DFT results

When a neutral Sb vacancy (site 2 of 4) in InGa6Sb7 (space group P1) (28-atom cell, from the pure elements) is calculated with r2SCAN (remark: doubtful), the defect formation enthalpy ΔHf is 3.25 eV.

We ran r²SCAN+rVV10 on neutral Mn on the Co site in V3Mn2Co (space group #123) (24-atom supercell, elemental reference states) (remark: doubtful: it includes the strain energy of another functional's geometry) and found that its defect formation enthalpy ΔHf is -0.68 eV.

We ran PBEsol+D3 on a neutral Mg vacancy (site 4 of 4) in Mg4CdTe5 (space group Cm) (30-atom cell, from the pure elements) (remark: doubtful: it includes the strain energy of another functional's geometry) and found that its defect formation enthalpy ΔHf is 4.11 eV.

When a neutral In vacancy in Zr8In2C3N3 (space group P-3m1) (48-atom cell, from the pure elements) is calculated with MACE-MPA-0 (machine-learned potential), the defect formation enthalpy ΔHf is 1.87 eV.

When neutral Hf on the Ru site in HfRuNiSi2 (space group #119) (25-atom supercell, elemental reference states) is calculated with r2SCAN, the defect formation enthalpy ΔHf is 2.20 eV.

When neutral Sb on the In site in a sheet of InSbSe3 (35-atom supercell, elemental reference states) is calculated with r²SCAN+D4, the defect formation enthalpy ΔHf is 0.96 eV.

When a neutral B interstitial in Sr3NiAg (space group P-1) (30-atom cell, from the pure elements) is calculated with vdW-DF2 (remark: doubtful: it includes the strain energy of another functional's geometry), the defect formation enthalpy ΔHf is -0.25 eV.

When neutral Cu on the Ag site in YAgCuIn (space group #216) (32-atom supercell, elemental reference states) is calculated with PBEsol, the defect formation enthalpy ΔHf is 0.08 eV.

We ran LDA on a neutral vacancy on the Sc sublattice (site 1 of 3) in Sc5Sb4Bi (space group #71) (30-atom supercell, elemental reference states) (remark: doubtful: it includes the strain energy of another functional's geometry) and found that its defect formation enthalpy ΔHf is 3.90 eV.

When a neutral vacancy on the S sublattice (site 3 of 6) in NbW3S6Te2 (space group #8) (24-atom supercell, elemental reference states) is calculated with MACE-MPA-0 (machine-learned potential) (remark: doubtful: it includes the strain energy of another functional's geometry), the defect formation enthalpy ΔHf is 2.90 eV.

When a neutral vacancy on the Se sublattice (site 1 of 6) in Mg3Cd5Se8 (space group #6) (32-atom supercell, elemental reference states) is calculated with r2SCAN, the defect formation enthalpy ΔHf is 3.14 eV.

We ran r2SCAN on neutral In on the Ga site in YIrInGa4 (space group #123) (28-atom supercell, elemental reference states) and found that its defect formation enthalpy ΔHf is 0.40 eV.

When a neutral vacancy on the Sr sublattice (site 2 of 2) in Sr3TiFe2O9 (space group #164) (45-atom supercell, elemental reference states) is calculated with r²SCAN+rVV10 (remark: doubtful: it includes the strain energy of another functional's geometry), the defect formation enthalpy ΔHf is 9.08 eV.

We ran WC on a neutral vacancy on the Zr sublattice in Zr2TiGe2 (space group #127) (30-atom supercell, elemental reference states) (remark: doubtful: it includes the strain energy of another functional's geometry) and found that its defect formation enthalpy ΔHf is 3.68 eV.

When neutral interstitial Mg in Mg3Si2 (space group #127) (40-atom host supercell, Si-rich regime) is calculated with HSE06 (remark: doubtful: it includes the strain energy of another functional's geometry), the defect formation enthalpy ΔHf is 1.83 eV.

When a neutral Sb vacancy (site 1 of 7) in In2Ga6AsSb7 (space group Cm) (48-atom cell, from the pure elements) is calculated with r2SCAN (remark: doubtful), the defect formation enthalpy ΔHf is 3.29 eV.

When a neutral vacancy on the Ag sublattice in Sr2Ag2ZrS5 (space group #12) (30-atom supercell, elemental reference states) is calculated with r2SCAN, the defect formation enthalpy ΔHf is 0.92 eV.

We ran PBEsol on neutral Bi on the Te site in La2BiTe (space group #141) (32-atom supercell, elemental reference states) and found that its defect formation enthalpy ΔHf is 1.07 eV.

We ran PET-OMat-S (machine-learned potential) on a neutral vacancy on the Al sublattice (site 5 of 6) in NiAgCu2Al6 (space group #8) (30-atom supercell, elemental reference states) and found that its defect formation enthalpy ΔHf is 0.85 eV.

We ran LDA on a neutral Pt vacancy (next to 4 Se and 2 Te) in Pt5S2Se6Te2 (space group Cm) (30-atom cell, from the pure elements) (remark: doubtful: it includes the strain energy of another functional's geometry) and found that its defect formation enthalpy ΔHf is 2.40 eV.

When neutral Ge on the Cu site (site 3 of 4) in Cu9Zn2Ge (space group #123) (48-atom supercell, elemental reference states) is calculated with MACE-MPA-0 (machine-learned potential), the defect formation enthalpy ΔHf is 0.36 eV.

We ran HSE06 on a neutral Sc-on-Pd antisite in ScPdAuZn (space group F-43m) (32-atom cell, from the pure elements) (remark: doubtful: it includes the strain energy of another functional's geometry) and found that its defect formation enthalpy ΔHf is 1.89 eV.

We ran r²SCAN+D3(BJ)-ATM on a neutral P interstitial in TaAs2 (space group C2/m) (36-atom cell, As-rich) and found that its defect formation enthalpy ΔHf is 4.58 eV.

We ran LDA on a neutral B interstitial in Ti2InN (space group #160) (28-atom supercell, elemental reference states) (remark: doubtful: it includes the strain energy of another functional's geometry) and found that its defect formation enthalpy ΔHf is 1.71 eV.